Simulation summary

formula & case & theory & remark & surface energy (mean of both faces, relative to the crystal and free NH3 at 0 K) [J/m2] & energy relative to the bulk monoclinic (P21/c) phase and free NH3 at 0 K [meV per cation] & energy change from the bare film (per NH3 taken up, negative if favorable) [eV] \\
\hline
a free-standing (011) film of 8 cation layers cut from monoclinic (P21/c) Hf0.5Zr0.5O2 & Hf and Zr in alternate planes, with 1 NH3 taken up on each face per 38 Å² cell & one-shot HSE06 on r²SCAN+rVV10 orbitals and geometries & not checked against measurements & 0.86 & 251.3 & -1.619 \\